DFT results

| Formula | Space group | System | Method | Result |
|---|---|---|---|---|
| Cs₂Bi₂O₅ | Imma, No. 74 | - | HSE06 hybrid DFT | density 7.51 g/cm³; energy above competing phases 130 meV/atom |
| LaCu₂In₂ | P4/nmm, No. 129 | - | r2SCAN+rVV10 | density 7.75 g/cm³; energy above competing phases 38 meV/atom; cohesive energy 3.93 eV/atom; states at Fermi level 0.56 per eV per atom |
| Cd2SiS4 | I-4 | carriers: both | PBEsol, with HSE06's band energies | size of the Seebeck coefficient with 10¹⁸ holes per cm³, by that model 560 μV/K; holes' density-of-states mass on HSE06's bands 2.27 mₑ; ambipolar mobility 24.3 cm²/(V s) |
| Ca₂LaIr | Pnma, No. 62 | (021) face | r2SCAN+rVV10 | surface energy 0.76 J/m² |